Calculated properties

- BaMnNiP2 [I-4m2, no. 119], shear strain of +4.5% between the [001] and [100] directions: DFT (r2SCAN) density of states within about 0.2 eV of the Fermi level 0.408 states/eV per atom, energy relative to the unstrained cell 6.032 meV/atom, shear stress 2.359 GPa
- Mg6BiSbN [F-43m], +3% biaxial strain in the (001) plane: hybrid DFT (HSE06) density of states within about 0.2 eV of the Fermi level 0.289 states/eV per atom
- Ti2PdCuGa4 [Amm2], on the lattice of Ti2PdAuGa4: DFT (r2SCAN) density of states within about 0.2 eV of the Fermi level 0.616 states/eV per atom
- ZnAuSb [P6_3mc, no. 186]: hybrid DFT (HSE06) density of states within about 0.2 eV of the Fermi level 0.300 states/eV per atom
- FeRhPtNi [Pmmm, no. 47]: LDA+SOC density of states within about 0.2 eV of the Fermi level 1.116 states/eV per atom, largest spin moment on one atom 2.851 μB, largest orbital moment on one atom, in size 0.074 μB
- PdPt2Ni4 [C2/m, no. 12]: DFT (r2SCAN) density of states within about 0.2 eV of the Fermi level 0.890 states/eV per atom, spin polarisation near the Fermi level -62.83 %, largest spin moment on one atom 0.936 μB
- Sb2Al3PAs4 [Imm2]: r²SCAN+rVV10 density of states within about 0.2 eV of the Fermi level 0.344 states/eV per atom
- Mo3Sb [Pm-3n, no. 223], +2% biaxial strain parallel to (001): AM05 density of states within about 0.2 eV of the Fermi level 0.726 states/eV per atom
- Na2Sc2SbCl5 [I4/mmm], at 1 GPa: rev-vdW-DF2 density of states within about 0.2 eV of the Fermi level 0.353 states/eV per atom
- BaZnCd6 [P4/mmm, no. 123], +1% biaxial strain parallel to (110): DFT (LDA) density of states within about 0.2 eV of the Fermi level 0.441 states/eV per atom, energy relative to the unstrained cell 1.137 meV/atom, mean in-plane stress, positive in tension 0.789 GPa
- Sb2InSn [P4/mmm, no. 123]: HISS (remark: doubtful: the k-mesh, or the interpolation on it, may be too coarse) density of states within about 0.2 eV of the Fermi level 0.439 states/eV per atom, mean Fermi velocity 9.292 10⁵ m/s
- Ni8Cd [I4/mmm, no. 139]: WC density of states within about 0.2 eV of the Fermi level 1.736 states/eV per atom, spin polarisation near the Fermi level -74.62 %, largest spin moment on one atom 0.559 μB
- Fe3Co2Al3 [R3m], at 3 GPa: DFT (r2SCAN) (remark: doubtful) density of states within about 0.2 eV of the Fermi level 0.579 states/eV per atom, spin polarisation near the Fermi level -17.47 %, largest spin moment on one atom 2.722 μB
- W2Mo2CrN5 [P3m1, no. 156], -0.75% uniaxial strain parallel to [0001]: DFT (PBEsol) density of states within about 0.2 eV of the Fermi level 0.612 states/eV per atom, energy relative to the unstrained cell 1.185 meV/atom, uniaxial stress, positive in tension -5.041 GPa
- Ag2VCl5Br [I4mm]: vdW-DF2 density of states within about 0.2 eV of the Fermi level 0.564 states/eV per atom, spin polarisation near the Fermi level 83.15 %, largest spin moment on one atom 1.378 μB
- RuNiAg2Al6 [Amm2, no. 38]: HISS density of states within about 0.2 eV of the Fermi level 0.259 states/eV per atom
- GeSi7C2 [Imm2], at 3 GPa: hybrid DFT (HSE06) density of states within about 0.2 eV of the Fermi level 0.176 states/eV per atom
- W3Pd2 [I4/mmm, no. 139]: hybrid DFT (HSE06) density of states within about 0.2 eV of the Fermi level 0.569 states/eV per atom
- V5Se4 [I4/m, no. 87], +4.5% uniaxial strain parallel to [100]: DFT (r2SCAN) density of states within about 0.2 eV of the Fermi level 0.700 states/eV per atom, energy relative to the unstrained cell 11.80 meV/atom, uniaxial stress, positive in tension 5.309 GPa
- Sn5SiC4 [R3m]: rev-vdW-DF2 density of states within about 0.2 eV of the Fermi level 0.387 states/eV per atom
- BaHfSe3 [P6_3/mmc, no. 194], in the unit cell of BaTiSe3: LAK (remark: doubtful) density of states within about 0.2 eV of the Fermi level 0.059 states/eV per atom
- Mn2C [I4/mcm, no. 140], in the unit cell of Mn2B: mTASK density of states within about 0.2 eV of the Fermi level 0.376 states/eV per atom, spin polarisation near the Fermi level 23.62 %, largest spin moment on one atom 2.907 μB
- La2FeTe [R-3m, no. 166], in the unit cell of La2GaTe: hybrid DFT (HSE06) density of states within about 0.2 eV of the Fermi level 0.542 states/eV per atom, spin polarisation near the Fermi level -4.76 %, largest spin moment on one atom 2.625 μB
- Ni2Ti3Cu3Al2 [Pm, no. 6]: DFT (r2SCAN) density of states within about 0.2 eV of the Fermi level 0.750 states/eV per atom, spin polarisation near the Fermi level 6.64 %, largest spin moment on one atom 0.647 μB
- Ru3Co2Al5 [R-3m]: OFR2 density of states within about 0.2 eV of the Fermi level 0.629 states/eV per atom
- CaNiSnGe2 [I4mm]: PBEsol+SOC density of states within about 0.2 eV of the Fermi level 0.357 states/eV per atom
- Cr2NiGe [P4/mmm, no. 123]: DFT (LDA) density of states within about 0.2 eV of the Fermi level 0.839 states/eV per atom, mean Fermi velocity 3.114 10⁵ m/s
- NbTiMoS6 [P3m1, no. 156], +1% biaxial strain parallel to (0001): r²SCAN+rVV10 (remark: doubtful: the average over energy may be far from the value at the Fermi level itself, and can even change the other way) density of states within about 0.2 eV of the Fermi level 0.499 states/eV per atom
- V5W3 [P4/mmm]: MN15-L density of states within about 0.2 eV of the Fermi level 1.069 states/eV per atom
- Sc2PAs [P6_3/mmc, no. 194]: hybrid DFT (HSE06) density of states within about 0.2 eV of the Fermi level 0.099 states/eV per atom, shear modulus (Hill average) 67.30 GPa, Young's modulus (Hill average) 164.3 GPa, elastic constant C11 172.6 GPa, elastic constant C12 54.06 GPa, elastic constant C13 59.03 GPa
- CuBeSe2 [I-42d, no. 122]: DFT (PBEsol) density of states within about 0.2 eV of the Fermi level 0.661 states/eV per atom
- CrSn2 [P6222], -1.5% biaxial strain in the (0001) plane: v2-sregTM density of states within about 0.2 eV of the Fermi level 0.612 states/eV per atom, spin polarisation near the Fermi level 1.77 %, largest spin moment on one atom 2.805 μB